Computed values

monoclinic MgTlAs in No. 11 / DFT-r2SCAN / magnetic moment per atom 0.00 μB/atom
BaCaYCuTeSe3 in Cmc21 / r2SCAN+rVV10 / G-modulus 30 GPa / Young's modulus (Y) 76 GPa